Compound & Space group & Case & Functional & Remark & Result \\
\hline
LiGe$_2$N$_3$ & Cmc2$_1$ & Al substitutional on Ge, 1 in 12 & r2SCAN meta-GGA & - & total spin moment per cell 1 μ_B; largest atomic spin magnetic moment 0.539 μ_B \\
Ga2AlInO6 & R3 & Zn substituting for Ga (site 1 of 2), 1 in 8 & GGA-PBE & doubtful & total spin moment per cell 1 μ_B \\
LaSi2TaO8 & I-4m2 & Sb substituting for Si (site 1 of 2), 25% Sb & r2SCAN meta-GGA & doubtful: the moment doesn't fit the electron count, so bands are partly filled on this k-mesh & total spin moment per cell 0.778 μ_B; largest atomic spin magnetic moment 0.174 μ_B \\
ordered Cs$_{0.5}$K$_{0.5}$AsF$_6$ & P-1 & Si substitutional on As, 16.7% Si & GGA-PBEsol & - & total spin moment per cell 1 μ_B; largest atomic spin magnetic moment 0.156 μ_B \\
tetragonal ZrO$_2$ & - & neutral missing Zr atom, 24-atom cell & GGA-PBE & - & total spin moment per cell 4 μ_B; largest atomic spin magnetic moment 0.676 μ_B \\
chalcopyrite LiInTe$_2$ & - & neutral missing Li atom, 32-atom cell & DFT-LDA & doubtful & total spin moment per cell 0.012 μ_B; largest atomic spin magnetic moment 0.001 μ_B \\
MgZnSe2 & P3m1 & neutral Zn vacancy, 36-atom cell & r2SCAN meta-GGA & - & total spin moment per cell 2 μ_B; largest atomic spin magnetic moment 0.232 μ_B \\
GeTi3O8 & C222 & N substituting for O (site 1 of 3), 4.17% N & DFT-LDA & - & total spin moment per cell 1 μ_B; largest atomic spin magnetic moment 0.719 μ_B \\
ordered Ge$_{0.5}$Si$_{0.5}$O$_2$ & C222$_1$ & neutral missing Si atom, 24-atom cell & GGA-PBE & - & total spin moment per cell 4 μ_B; largest atomic spin magnetic moment 0.970 μ_B \\
YGaAl2N4 & P-42m & neutral Y vacancy, 32-atom cell & GGA-PBE & - & total spin moment per cell 3.001 μ_B; largest atomic spin magnetic moment 0.440 μ_B \\
Na$_{14}$Mn$_2$O$_9$ & P-3 & neutral missing Na atom (site 3 of 3), 25-atom cell & GGA-PBEsol & - & total spin moment per cell 8.937 μ_B; largest atomic spin magnetic moment 3.885 μ_B \\
LiSnCl$_3$ & R3c & neutral Li self-interstitial, 30-atom cell & GGA-PBE & doubtful & total spin moment per cell 0.997 μ_B; largest atomic spin magnetic moment 0.270 μ_B \\
ordered Mg$_{0.25}$Zn$_{0.75}$O & Pm & neutral missing Mg atom, 32-atom cell & GGA-PBE & - & total spin moment per cell 1.989 μ_B; largest atomic spin magnetic moment 0.255 μ_B \\
Mo4SSe3Te4 & Pm & neutral Se vacancy (site 3 of 3), 24-atom cell & DFT-LDA & - & total spin moment per cell 0.000 μ_B; largest atomic spin magnetic moment 0.000 μ_B \\
beta-Y$_2$Si$_2$O$_7$ & C2/m & In substitutional on Si, 1 in 6 & optB88-vdW & - & total spin moment per cell 0.996 μ_B; largest atomic spin magnetic moment 0.356 μ_B \\
InGaO$_3$ & Cm & neutral missing In atom (4-fold site), 30-atom cell & GGA-PBEsol & - & total spin moment per cell 3 μ_B; largest atomic spin magnetic moment 0.654 μ_B \\